(101) face of α-cristobalite (SiO2) bearing 4.9 single silanols (≡Si–OH) per square nanometre, reaction La-O-H* + Zr(NMe2)4 → La-O-Zr(NMe2)3* + HNMe2 (next cycle's ligand exchange; following O-H* + LaCp3 → O-La(C5H5)2* + CpH and then O-La(C5H5)2* + H2O → O-La(C5H5)(OH)* + CpH and then O-La(C5H5)(OH)* + H2O → O-La(OH)2* + CpH; the grafted La is bonded to two O and two OH of the surface), 1.63 nm² cell by HSE06-D3(BJ)//r2SCAN+rVV10 (remark: the starting surface has a lower form) => slab LUMO energy relative to vacuum after the reaction step (any gaseous product removed) -0.94 eV
hydroxylated monoclinic ZrO2(-111) surface bearing 4.5 bridging OH per nm², reaction O-H* + Ti(OiPr)4 → O-Ti(OiPr)3* + iPrOH (first ligand exchange), 1.33 nm² cell by HSE06-D3(BJ)//r2SCAN+rVV10 => slab LUMO energy relative to vacuum after the reaction step (any gaseous product removed) -1.41 eV
bare GaAs(110), etch step *Ga + *AsH2 + HBr(g) → *Ga-Br + AsH3(g) (HBr turning AsH2 into AsH3; once the site has reacted with 2 HBr), 1.35 nm² cell by HSE06-D3(BJ)//r2SCAN+rVV10 (remark: its k-points omit Γ, so the gap may be too wide) => lowest unoccupied energy level of the slab relative to vacuum after the reaction step and removal of any gaseous product -4.30 eV
otherwise pristine GaP(110) surface, reaction AsH2* + H* → AsH* + H2(g) (elimination from an adsorbed fragment; the group's H leaves with the other site's H) at two bonded surface atoms (Ga-AsH2 and P-H), 1.25 nm² cell by HSE06-D3(BJ)//r2SCAN+rVV10 (remark: its k-points omit Γ, so the gap may be too wide) => slab LUMO energy relative to vacuum after the reaction step (any gaseous product removed) -3.69 eV